Calculated properties

O vacancy–NH complex near the amorphous SiO2/amorphous InGaZnO4 interface (model 2), 1.3 Å into the amorphous InGaZnO4 from interface 2 | HISS (remark: one site in one model; a metastable level in HSE06; includes a wider rearrangement of the stack; its depth differs with its charge; the same calculation in HSE06 missed its lab check) | thermodynamic charge-state transition energy (+2/+1) measured from the valence band top of amorphous InGaZnO4: 2.45 eV
N substituting for O, with H added, near the a-Al2O3/a-InGaZnO4 interface, 2.7 Å into the amorphous InGaZnO4 from interface 2 | TASK (remark: one site in one model; a metastable level in HSE06; the glass itself may hold the carrier; the same calculation in HSE06 missed its lab check) | thermodynamic charge-state transition energy (+1/0) measured from the valence band top of amorphous InGaZnO4: 0.22 eV